First-principles data

| Crystal | Method | Remark | Result |
|---|---|---|---|
| *AlHF2 → *AlF2 + *H over Ru(0001) | optB88-vdW//rev-vdW-DF2 | this method puts whole depositions too far uphill | reaction energy with each species adsorbed separately 0.03 eV |
| gas-phase dissociation SiH2Et2 → SiH2Et + C2H5 | PBE0-D3(BJ)//ωB97X-D3(BJ) | not checked against measurements | bond dissociation energy at 0 K 3.47 eV |